HfSc₅N₆ (C2/m), uniaxial strain ∥ [100]: -1.5%
functional: HSE06 hybrid DFT
DOS within ~0.4 eV of EF: 0.102 states/eV per atom

Zn₄Hg₃S₃Te₄ (R3m)
functional: r2SCAN meta-GGA
formation energy: -0.42 eV per atom